First-principles data

When rhombohedral AlGeTe (R-3m) is calculated with r2SCAN meta-GGA, the ε$_{∞}$ is 8.97.